First-principles data

| formula | space group | system | functional | remark | result |
|---|---|---|---|---|---|
| unpassivated Ge(111)-2×2 surface with germanium adatoms | - | reaction BH3(g) → BH2* + H* (dissociative adsorption; BH2 goes to the Ge rest atom and H to the Ge adatom) at an adatom and the nearest rest atom (bare Ge and bare Ge), in-plane supercell area 1.66 nm² | transition-state theory on r2SCAN+rVV10 | this method missed its lab check on barriers; other bonds change too | decadic logarithm of the rate per available site in 1/s, from the gas phase over the barrier, at 1 Torr and 400 °C 3.9; decadic logarithm of the rate per available site in 1/s, from the gas phase over the barrier, at 1 Torr and 500 °C 3.8; log10 of the rate coefficient in s⁻¹ for crossing the barrier out of the adsorbed state at 300 °C 3.4; log10 of the rate coefficient in s⁻¹ for crossing the barrier out of the adsorbed state at 400 °C 4.7; log10 of the rate coefficient in s⁻¹ for crossing the barrier out of the adsorbed state at 500 °C 5.6 |
| monoclinic ZrO₂ | No. 14 | migration of the C interstitial, path: the lowest for long-range travel along one line, charge +4 | DFT-HSE06 | a rival form or path lies close; not checked against measurements | migration volume ΔV_m = ∂E_m/∂P -7.0 Å^3; biaxial strain sensitivity of the activation energy for migration, (001) plane, tension positive -93 meV/%; change in migration barrier per unit tensile strain, uniaxial stress along [100] 190 meV/% |
| (101) surface of α-cristobalite SiO₂ with a single-silanol density of 4.9 nm⁻² | - | O atom (in C2H8GaHfO3; bonded to H and Hf; accepting an H bond from O) of the adsorbed product of the step Hf-O-H* + GaMe3 → Hf-O-GaMe2* + CH4 (earlier: HfCl4 binds at O-H and loses Cl as HCl, then H2O replaces the grafted group's Cl with OH, releasing HCl (three times)), at a coverage of 0.61/nm² | PBEsol ΔSCF on r2SCAN+rVV10 geometries | not checked against measurements; the product may have lower forms | O 1s XPS peak shift in binding energy, referenced to O with 2 bonded H neighbours in H₂O vapour -2.13 eV |
| polar Pca2₁ Hf₀.₅Zr₀.₅O₂ with cation-site fractions of 3.12% Mg and 3.12% W | - | 0 GPa, Hf₁₅Zr₁₅MgWO₆₄ quasirandom supercell, single configuration, single domain, 1-axis on the long axis, 3-axis on the polarization vector as defined from cubic fluorite | DFT-PBEsol | not checked against measurements | elastic modulus C11 351 GPa; elastic modulus C22 375 GPa; elastic modulus C33 365 GPa; elastic modulus C23 123 GPa; elastic modulus C13 104 GPa; elastic modulus C12 137 GPa |
| Heusler InZrAu₂ | - | geometry optimized at the r²SCAN level | r2SCAN + Boltzmann transport with a constant relaxation time | this method missed its lab check on Hall coefficients for a constant mean free path | ordinary R_H at 295 K (low-field limit, negative if electron-like) -4.33 ×10⁻¹⁰ m³/C |
| buckled-dimer p(2×2) phase of the clean (100) face of silicon | - | reaction GeCl4 → GeCl3* + Cl*, in-plane cell area 1.18 nm² | HSE06-D3(BJ)//r2SCAN+rVV10 | r2SCAN+rVV10 missed its lab check on barriers; a lower path may exist; a lower, reacted state exists | E_TS − E_IS, with the adsorbed state as initial state (IS) 0.12 eV |
| La₅B₂N₆ | No. 12 | r2SCAN-relaxed structure, b < c < a | r2SCAN with spin–orbit coupling + Boltzmann transport with a constant mean free path | the same calculation in r2SCAN missed its lab check; so anisotropic that a polycrystal's value can lie far from the mean | low-field ordinary Hall constant at 295 K, averaged over field directions (positive if hole-like) -23.0 ×10⁻¹⁰ m³/C |
| the aqueous cleavage of the Si-O bond of Si(OSiH3)2(OCH3)-OSiH3 (a cluster model of SiO2) by water (helped by H3PO4) | - | 3 further explicit waters, etchant at 1 mol/L, an alternative to the lowest path found, associative path | ωB97M-V/C-PCM//B3LYP-D4 | this method missed its lab check | maximum Gibbs energy rise from the reactants or any minimum to a later transition state at 25 °C 140.6 kJ mol⁻¹ |
| solid Al(iPr-amd)3 | - | molecular crystal, space group R3, 1 formula unit per primitive cell, hypothetical packing copied from the In analogue, an ordered model of a disordered crystal | r2SCAN-D4//rev-vdW-DF2 | the same calculation in rev-vdW-DF2 missed its lab check on differences between like compounds | energy of sublimation in the static-lattice approximation 126.6 kJ mol⁻¹; heat of sublimation at 298 K 123.2 kJ mol⁻¹; D4 term of the sublimation energy excluding zero-point and thermal effects 93.4 kJ mol⁻¹ |
| amorphous In-Ga-Zn oxide (In:Ga:Zn = 10:1:1) | - | O atom (of those within 4 Å) whose 1s level changes most at interstitial H (charge -1) | LAK ΔSCF on r2SCAN geometries | not checked against measurements; a learned potential made the glass; some sites include a lasting rearrangement of the glass; most sites probably have a lower form | O 1s ΔBE spread (1σ over 15 sites) 0.48 eV |
| surface reaction CH₃CH(CH₂)OH_ads → CH₃CH(CH)OH_ads + H_ads on single-crystal Rh(111) | - | - | optB88-vdW//rev-vdW-DF2 | not checked against measurements | reaction energy for separately adsorbed reactants and products -0.09 eV |
| thorium at the Σ7 (321)[1̄11] symmetric tilt grain boundary in fcc iridium | - | replacing iridium 3.5 Å from the grain-boundary plane, one solute atom for every 0.83 nm² | DFT-r2SCAN | this method missed its lab check | solute binding energy relative to a substitutional site in bulk Ir, negative if bound -0.59 eV |
| Ce-doped polar orthorhombic Hf₀.₅Zr₀.₅O₂ (Pca2₁) with Ce on 6.25% of cation sites | - | Hf₁₅Zr₁₅Ce₂O₆₄ SQS (one configuration), (111) film strained biaxially by -3%, collective polarization reversal, anions crossing the cation planes, Pbcm-mediated | r2SCAN+rVV10 | this method missed its lab check; real films switch at far lower fields | E_c,int from the path's maximum slope, forward direction 15.5 MV/cm; E_c (intrinsic, max. path slope, backward) 13.8 MV/cm |
| isolated neutral Sr–Sn atom pair | - | lowest-energy spin-unrestricted solution found | scalar-relativistic r2SCAN | - | N↑ − N↓ at 2.2 Å separation 2; N↑ − N↓ at 2.4 Å separation 2 |
| amorphous indium-zinc oxide (1:5 In:Zn) | - | metal atom (of those within 4 Å) whose 1s level changes most at interstitial H (charge +1) | DFT-r2SCAN | such values missed their lab check; a learned potential made the glass; most sites include a lasting rearrangement of the glass | site-averaged magnitude of the ⁶⁷Zn NMR quadrupolar coupling C_Q (7 such Zn sites) 20.7 MHz; 7-site minimum of the magnitude of C_Q = eQV_zz/h for Zn-67 where the atom in question is Zn 11.3 MHz; unsigned ⁶⁷Zn QCC (C_Q), max. over 7 Zn sites 50.1 MHz; SD (1σ) of abs(C_Q) for ⁶⁷Zn over 7 Zn sites 13.2 MHz |
| 3C-SiC | F-43m | Ag on C's site, in the growth that favours it most, with chemical potentials relative to the elements of 0 eV for Ag and -0.59 eV for C | r2SCAN with HSE06 band edges | not converged with the cell's size; not checked against measurements | formation energy at the VBM for charge state +2 3.78 eV; formation energy at the VBM for charge state +1 5.51 eV; formation energy at the VBM for charge state -1 10.78 eV |